1. ordered Ba0.5Ca0.5Si in #26: r2SCAN nearest-neighbour spacing d(Si–Si) 2.45 angstrom, shortest Ca–Si bond length 3.19 angstrom, shortest Ba–Si bond length 3.32 angstrom